Calculated properties

| crystal | symmetry | case | functional | remark | result |
|---|---|---|---|---|---|
| Mn1 Ni1 Sn1 | F-43m, #216 | - | HSE | - | DOS within ~0.4 eV of EF 0.428 states/eV per atom; spin polarization P close to the Fermi level -19.21 %; largest single-site spin moment (m_max) 4.122 μ_B |
| Al1 Au6 La2 | P-3m1, #164 | neutral H interstitial, cell size N_atoms = 27 | rMS-RPBEl | - | DOS within ~0.4 eV of EF 0.428 states/eV per atom |
| As4 P1 Sb1 Sc8 Se2 | C2/m, #12 | - | r²SCAN | - | DOS within ~0.4 eV of EF 0.295 states/eV per atom; mixing enthalpy with respect to P2/m Sc4As2PSe and P2/m Sc4As2SbSe 10.29 meV atom⁻¹ |
| Ga1 Ru2 Sc4 Zn1 | R-3m, #166 | Al substituting for Zn, 1 out of 4 | HSE | - | DOS within ~0.4 eV of EF 0.418 states/eV per atom |
| Al1 Hf3 N1 | Cmcm, #63 | - | HSE12s | - | DOS within ~0.4 eV of EF 0.394 states/eV per atom |
| As4 Mo1 Ta1 | Cm, #8 | Nb substituting for Ta, 1 out of 6 | r²SCAN | - | DOS within ~0.4 eV of EF 0.422 states/eV per atom |
| C3 Hf2 Zr2 | P-1, #2 | N substituting for C (next to 3 Hf and 3 Zr), 1 out of 12 | r²SCAN | - | DOS within ~0.4 eV of EF 0.324 states/eV per atom |
| Cu2 Ni1 Pt1 | I-4m2, #119 | Co substituting for Cu (site 1 of 2), doped with 25% cobalt | GGA-PBEsol | doubtful: the average over energy may be far from the value at the Fermi level itself, and can even change the other way | DOS within ~0.4 eV of EF 1.097 states/eV per atom |